According to band alignment (HSE06, as a correction to r²SCAN+rVV10), a (001)-oriented surface of K$_2$Ba$_2$MgHf$_2$O$_5$F$_6$ (P4/nmm) (against: CdTe) has an electron injection barrier from CdTe at the most stable face (HSE06) of 4.62 eV, a hybrid-functional (HSE06) hole barrier ΔE$_v$ from CdTe for the most stable surface of -0.98 eV and a HSE06 limiting barrier height for carriers from CdTe of -0.98 eV.

According to band alignment (HSE06, as a correction to r²SCAN+rVV10), a (0001)-oriented surface of BiTiSbO$_6$ (P312) (against: CdTe) has an electron injection barrier from CdTe at the most stable face (HSE06) of 1.61 eV, a hybrid-functional (HSE06) hole barrier ΔE$_v$ from CdTe for the most stable surface of -0.09 eV and a HSE06 limiting barrier height for carriers from CdTe of -0.09 eV.

According to band alignment (HSE06, as a correction to r²SCAN+rVV10), a (10-10)-oriented surface of wurtzite BeSe (against: CdTe) has an electron injection barrier from CdTe at the most stable face (HSE06) of 1.90 eV, a hybrid-functional (HSE06) hole barrier ΔE$_v$ from CdTe for the most stable surface of 0.64 eV and a HSE06 limiting barrier height for carriers from CdTe of 0.64 eV.

At the band alignment (HSE06, as a correction to r²SCAN+rVV10) level, a (0001)-oriented surface of Mg$_{10}$ZnO$_{10}$(OH)F (R-3m) (against: CdTe) shows an electron injection barrier from CdTe at the most stable face (HSE06) of 0.68 eV, a hybrid-functional (HSE06) hole barrier ΔE$_v$ from CdTe for the most stable surface of 2.86 eV and a HSE06 limiting barrier height for carriers from CdTe of 0.68 eV.

At the band alignment (HSE06, as a correction to r²SCAN+rVV10) level, a (0001)-oriented surface of Mg$_5$O$_4$(OH)F (P-3m1) (against: CdTe) shows an electron injection barrier from CdTe at the most stable face (HSE06) of -2.83 eV, a hybrid-functional (HSE06) hole barrier ΔE$_v$ from CdTe for the most stable surface of 4.18 eV and a HSE06 limiting barrier height for carriers from CdTe of -2.83 eV.

According to band alignment (HSE06, as a correction to r²SCAN+rVV10), a (001)-oriented surface of Ba$_4$Hf$_3$O$_9$F$_2$ (P4/nmm) (against: CdTe) has an electron injection barrier from CdTe at the most stable face (HSE06) of 4.74 eV, a hybrid-functional (HSE06) hole barrier ΔE$_v$ from CdTe for the most stable surface of -1.44 eV and a HSE06 limiting barrier height for carriers from CdTe of -1.44 eV.